{"formula": "an extra Al atom in amorphous GeSe", "case": "Fermi level at mid-gap", "xc": "r2SCAN+rVV10 on r2SCAN geometries", "remark": "not checked against measurements; a learned potential made the glass", "most stable charge state [e]": 1}
{"formula": "Ge", "sg": "Fd-3m, no. 227", "case": "interstitial sodium atom at a 30° Shockley partial dislocation, Burgers vector 1/6⟨112⟩, line along ⟨110⟩, glide plane (111), core structure: glide set, with its core atoms paired along the line, one defect per 16.1 Å of line", "xc": "HSE06 on r2SCAN geometries", "remark": "not checked against measurements; an electronic state is unsure", "equilibrium charge state q at the dislocation core for E_F = E_VBM + E_g/2 [e]": 1, "lowest-formation-energy charge state in the bulk crystal, E_F at midgap [e]": 1}
{"formula": "GaAs", "sg": "F-43m, no. 216", "case": "Ga-site Ge at the 30° As-core Shockley partial, Burgers vector 1/6⟨112⟩, line along ⟨110⟩, glide plane (111), core structure: glide set, with its core atoms paired along the line, one defect per 16.0 Å of line", "xc": "HSE06 on r2SCAN geometries", "remark": "not checked against measurements", "equilibrium charge state q at the dislocation core for E_F = E_VBM + E_g/2 [e]": 1, "lowest-formation-energy charge state in the bulk crystal, E_F at midgap [e]": 1}
{"formula": "Mg atom dissolved interstitially in amorphous Si4O5N2", "case": "E_F = E_g/2 above the VBM", "xc": "PBEsol on r2SCAN geometries", "remark": "not checked against measurements; a learned potential made the glass; no lower charge was tried", "most stable charge state [e]": 0.00}
{"formula": "Si", "sg": "Fd-3m", "case": "Mg on Si's site at the perfect 60° dislocation, Burgers vector 1/2⟨110⟩, line along ⟨110⟩, glide plane (111), core structure: glide set, with a 5/7 ring and its core atoms paired along the line, one defect per 15.4 Å of line", "xc": "HSE06 on r2SCAN geometries", "remark": "not checked against measurements", "equilibrium charge state q at the dislocation core for E_F = E_VBM + E_g/2 [e]": 0.00, "lowest-formation-energy charge state in the bulk crystal, E_F at midgap [e]": -1, "(+2/0) transition level above the bulk valence band maximum for the defect at the dislocation core [eV]": 0.35, "charge transition level ε(+1/0) in the bulk, relative to the VBM [eV]": 0.24, "charge transition level ε(0/-1) in the bulk, relative to the VBM [eV]": 0.45, "charge transition level ε(-1/-2) in the bulk, relative to the VBM [eV]": 0.81}
{"formula": "an extra Ni atom in hydrogenated amorphous silicon carbide (SiC:H) with 42% H", "case": "Fermi level at mid-gap", "xc": "r2SCAN+rVV10 on r2SCAN geometries", "remark": "not checked against measurements; the glass is a bond-switching model", "most stable charge state [e]": 0.00}
{"formula": "an extra Mo atom in amorphous SiO2 of low density", "case": "Fermi level at mid-gap", "xc": "HSE06 on r2SCAN geometries", "remark": "not checked against measurements; the glass is a bond-switching model; a higher charge may be more stable", "most stable charge state [e]": 1}
{"formula": "interstitial Fe solute atom in hydrogen-containing amorphous silicon nitride (SiN:H, 20% H)", "case": "E_F = E_g/2 above the VBM", "xc": "DD-PBE0 on r2SCAN geometries", "remark": "not checked against measurements; the glass is a bond-switching model; no lower charge was tried; the guest binds to a flaw of the glass in some cells; this method may prefer other sites", "most stable charge state [e]": 0.00}
{"formula": "Zn atom dissolved interstitially in amorphous GeO2", "case": "E_F = E_g/2 above the VBM", "xc": "PBEsol on r2SCAN geometries", "remark": "not checked against measurements; a learned potential made the glass", "most stable charge state [e]": 2}
{"formula": "one excess Y atom in amorphous carbon hydrogenated to 36 at.% H", "case": "E_F = E_g/2 above the VBM", "xc": "PBEsol on r2SCAN geometries", "remark": "not checked against measurements; the glass is a bond-switching model; the cell was lower at charge 0, which isn't counted", "most stable charge state [e]": 1}
{"formula": "AlN", "sg": "P63mc, no. 186", "case": "C_i at the threading screw dislocation (b = c), screw dislocation, b = [0001], line parallel to b, lowest-energy core configuration found, 1 defect per 10.0 Å of dislocation length", "xc": "HSE06 on r2SCAN geometries", "remark": "not checked against measurements", "equilibrium charge state q at the dislocation core for E_F = E_VBM + E_g/2 [e]": 0.00, "lowest-formation-energy charge state in the bulk crystal, E_F at midgap [e]": 0.00, "(+2/+1) transition level above the bulk valence band maximum for the defect at the dislocation core [eV]": 2.26, "(+1/0) transition level above the bulk valence band maximum for the defect at the dislocation core [eV]": 2.72, "(0/-2) transition level above the bulk valence band maximum for the defect at the dislocation core [eV]": 3.60, "charge transition level ε(+2/+1) in the bulk, relative to the VBM [eV]": 2.06}
{"formula": "Co atom dissolved interstitially in amorphous Ga2O3", "case": "E_F = E_g/2 above the VBM", "xc": "DD-PBE0 on r2SCAN geometries", "remark": "not checked against measurements; a learned potential made the glass; this method may prefer other sites", "most stable charge state [e]": 2}
{"formula": "Mg atom dissolved interstitially in amorphous Ga2O3", "case": "E_F = E_g/2 above the VBM", "xc": "DD-PBE0 on r2SCAN geometries", "remark": "not checked against measurements; a learned potential made the glass", "most stable charge state [e]": 2}
{"formula": "an extra Ir atom in hydrogenated amorphous carbon (a-C:H) with 36% H", "case": "Fermi level at mid-gap", "xc": "r2SCAN+rVV10 on r2SCAN geometries", "remark": "not checked against measurements; the glass is a bond-switching model; charge or spin leaves the guest in some cells", "most stable charge state [e]": 0.00}
{"formula": "SiC", "sg": "P63mc, no. 186", "case": "interstitial Na at the C core of the vacancy-type Frank partial dislocation, 4H polytype, b = 1/4[0001], ξ along ⟨11-20⟩, faulted (0001) plane, lowest-energy core among those searched, 12.3 Å line length per defect", "xc": "HSE06 on r2SCAN geometries", "remark": "not checked against measurements", "equilibrium charge state q at the dislocation core for E_F = E_VBM + E_g/2 [e]": 0.00, "lowest-formation-energy charge state in the bulk crystal, E_F at midgap [e]": 1, "(+2/+1) transition level above the bulk valence band maximum for the defect at the dislocation core [eV]": 1.10, "(+1/0) transition level above the bulk valence band maximum for the defect at the dislocation core [eV]": 1.49, "(0/-1) transition level above the bulk valence band maximum for the defect at the dislocation core [eV]": 2.04}
{"formula": "AlAs", "sg": "F-43m, no. 216", "case": "Be_Al at the Al core of the 30° Shockley partial dislocation, Burgers vector 1/6⟨112⟩, line along ⟨110⟩, glide plane (111), core structure: glide set, with its core atoms paired along the line, one defect per 16.1 Å of line", "xc": "HSE06 on r2SCAN geometries", "remark": "not checked against measurements", "equilibrium charge state q at the dislocation core for E_F = E_VBM + E_g/2 [e]": 1, "lowest-formation-energy charge state in the bulk crystal, E_F at midgap [e]": -1}
{"formula": "Mg atom dissolved interstitially in amorphous ZrSiO4", "case": "E_F = E_g/2 above the VBM", "xc": "HSE06 on r2SCAN geometries", "remark": "not checked against measurements; a learned potential made the glass", "most stable charge state [e]": 2}
{"formula": "interstitial W in porous organosilicate glass (SiCOH) (methyl:Si ratio 2:3)", "case": "E_F = E_g/2 above the VBM", "xc": "PBEsol on r2SCAN geometries", "remark": "not checked against measurements; the glass is a bond-switching model; a higher charge may be more stable; no lower charge was tried; this method may prefer other sites", "most stable charge state [e]": 0.00}
{"formula": "GaP", "sg": "F-43m, no. 216", "case": "Si_P at the P core of the 90° Shockley partial dislocation, Burgers vector 1/6⟨112⟩, line along ⟨110⟩, glide plane (111), core structure: glide set, with the double-period reconstruction, one defect per 15.4 Å of line", "xc": "HSE06 on r2SCAN geometries", "remark": "not checked against measurements", "equilibrium charge state q at the dislocation core for E_F = E_VBM + E_g/2 [e]": -1, "lowest-formation-energy charge state in the bulk crystal, E_F at midgap [e]": -1, "charge transition level ε(0/-1) in the bulk, relative to the VBM [eV]": 0.14}
{"formula": "extra Ag atom in amorphous SiO2 with one OH group per six Si", "case": "E_F = E_g/2 above the VBM", "xc": "r2SCAN+rVV10 on r2SCAN geometries", "remark": "not checked against measurements; the glass is a bond-switching model", "most stable charge state [e]": 1}
{"formula": "InP", "sg": "F-43m, no. 216", "case": "P vacancy at the In-core 30° Shockley partial, Burgers vector 1/6⟨112⟩, line along ⟨110⟩, glide plane (111), core structure: glide set, with its core atoms paired along the line, one defect per 16.7 Å of line", "xc": "HSE06 on r2SCAN geometries", "remark": "not checked against measurements", "lowest-formation-energy charge state in the dislocation core, E_F − E_V = 65% of E_g [e]": 1, "ground-state charge of the defect in bulk material away from the dislocation, Fermi level 65% of the gap above the valence band edge [e]": 1, "charge transition level ε(+3/+1) in the bulk, relative to the VBM [eV]": 0.28, "charge transition level ε(+1/-1) in the bulk, relative to the VBM [eV]": 1.07}
{"formula": "an extra Ge atom in amorphous ZrO2", "case": "Fermi level at mid-gap", "xc": "r2SCAN+rVV10 on r2SCAN geometries", "remark": "not checked against measurements; a learned potential made the glass", "most stable charge state [e]": 4}
{"formula": "Co atom dissolved interstitially in amorphous GeO2", "case": "E_F = E_g/2 above the VBM", "xc": "r²SCAN", "remark": "not checked against measurements; a learned potential made the glass", "most stable charge state [e]": 2}
{"formula": "an extra Rh atom in amorphous As2Se3", "case": "Fermi level at mid-gap", "xc": "PBEsol on r2SCAN geometries", "remark": "the same calculation in r2SCAN missed its lab check; a learned potential made the glass; no lower charge was tried; the guest binds to a flaw of the glass in some cells", "most stable charge state [e]": -1}